{"compound": "Hf₂TiCN₂", "space_group": "Imm2", "system": "biaxial ε∥ = +2.25%, (001) plane", "method": "r²SCAN", "remark": "doubtful", "strain-induced change in total energy [meV/atom]": 19.73}
{"compound": "Ba₂PbSnO₆", "space_group": "P4/mmm", "system": "biaxial ε∥ = -1%, (001) plane", "method": "SevenNet-l3i5 (machine-learned potential)", "strain-induced change in total energy [meV/atom]": 2.486, "direction-averaged in-plane stress σip (positive for tension) [GPa]": -2.590}
{"compound": "W₆Mo", "space_group": "R3̄", "system": "biaxial ε∥ = +3%, (0001) plane", "method": "GGA-PBE", "strain-induced change in total energy [meV/atom]": 45.65, "direction-averaged in-plane stress σip (positive for tension) [GPa]": 14.69}
{"compound": "MnFeNi₂", "space_group": "Pmmm", "system": "shear strain of +1.12% between the [001] and [010] directions", "method": "MEAM (force field)", "strain-induced change in total energy [meV/atom]": 0.354, "tangential stress [GPa]": 0.874}
{"compound": "ordered Cd₀.₂Zn₀.₈S", "space_group": "R3m", "system": "+2% [0001] uniaxial strain", "method": "Stillinger-Weber (force field)", "strain-induced change in total energy [meV/atom]": 2.041, "uniaxial stress σ (positive in tension) [GPa]": 1.519}
{"compound": "WMoO6", "space_group": "P21/m", "system": "+2% biaxial strain in the (001) plane, other dimensions held", "method": "rVV10", "remark": "doubtful", "strain-induced change in total energy [meV/atom]": 9.302}
{"compound": "ordered Mg₀.₅Cd₀.₂₅Zn₀.₂₅S", "space_group": "I4̄2m", "system": "biaxially strained by +2.4% in the (001) plane, cell otherwise fixed", "method": "GGA-PBE", "strain-induced change in total energy [meV/atom]": 9.360, "direction-averaged in-plane stress σip (positive for tension) [GPa]": 2.754}
{"compound": "HfTe5", "system": "sheet, +3% biaxial strain in its plane", "method": "GGA-PBE", "strain-induced change in total energy [meV/atom]": 15.41, "average in-plane stress (tensile positive) [N/m]": 1.813}
{"compound": "Sc₆InN₇", "space_group": "R3̄m", "system": "biaxial ε∥ = -2%, (0001) plane", "method": "SevenNet-0 (machine-learned potential)", "strain-induced change in total energy [meV/atom]": 10.55, "direction-averaged in-plane stress σip (positive for tension) [GPa]": -7.370}
{"compound": "ordered InP₀.₂₅As₀.₅Sb₀.₂₅", "space_group": "R3m", "system": "biaxial ε∥ = -1.5%, (0001) plane", "method": "GFN1-xTB (tight binding)", "strain-induced change in total energy [meV/atom]": 3.294, "direction-averaged in-plane stress σip (positive for tension) [GPa]": -1.228}
{"compound": "β-BiI", "space_group": "C2/m", "system": "+2.25% uniaxial strain along [100]", "method": "PBE+D3(BJ)", "strain-induced change in total energy [meV/atom]": 0.850, "uniaxial stress σ (positive in tension) [GPa]": 0.311}
{"compound": "ordered Ge₀.₁₂₅Si₀.₈₇₅", "space_group": "P4̄m2", "system": "biaxial ε∥ = -1%, (001) plane", "method": "GFN1-xTB (tight binding)", "strain-induced change in total energy [meV/atom]": 1.824, "direction-averaged in-plane stress σip (positive for tension) [GPa]": -1.328}